Computed values

| crystal | space group | theory | remark | mixing energy relative to RbKAl2H8 and RbKGa2H8 in the Cmmm structure [meV per atom] |
|---|---|---|---|---|
| Rb2K2AlGa3H16 | Fmmm | PBEsol | doubtful: the cell and its end members may not have kept one structure | 1.502 |